{"formula": "amorphous nickel-iridium-tantalum alloy (52 at.% Ni, 39 at.% Ir and 9 at.% Ta)", "xc": "r2SCAN", "remark": "a learned potential made the glass; some cells are partly ordered", "harmonic heat capacity at 100 K [kJ/(kg K)]": 0.130, "harmonic heat capacity at 150 K [kJ/(kg K)]": 0.164, "harmonic heat capacity at 200 K [kJ/(kg K)]": 0.179, "harmonic heat capacity at 250 K [kJ/(kg K)]": 0.188, "harmonic heat capacity at 300 K [kJ/(kg K)]": 0.193, "harmonic heat capacity at 400 K [kJ/(kg K)]": 0.198}
{"formula": "amorphous Ge47S53", "xc": "r²SCAN+rVV10", "remark": "a learned potential made the glass", "harmonic heat capacity at 100 K [kJ/(kg K)]": 0.275, "harmonic heat capacity at 150 K [kJ/(kg K)]": 0.355, "harmonic heat capacity at 200 K [kJ/(kg K)]": 0.401, "harmonic heat capacity at 250 K [kJ/(kg K)]": 0.428, "harmonic heat capacity at 300 K [kJ/(kg K)]": 0.444, "harmonic heat capacity at 400 K [kJ/(kg K)]": 0.462}